Calculated properties

With rSCAN, we obtain for β-Sn3N4 (space group P63/m) (remark: doubtful) a hole effective mass (harmonic mean over directions) of 2.626 mₑ. With DFT-PBE, we obtain for YAl2BN4 (space group Pm) (remark: doubtful) a hole effective mass (harmonic mean over directions) of 2.234 mₑ.